With PBEsol on r2SCAN+rVV10 geometries, we obtain for a free-standing (101)-cut membrane of rutile-structured TiO2 (P42/mnm) comprising 4 cationic layers (adsorbate-free) (remark: not checked against measurements; these methods wrongly put other TiO2 phases below rutile) an excess energy over the rutile-type (P42/mnm) bulk crystal of 429.9 meV per cation.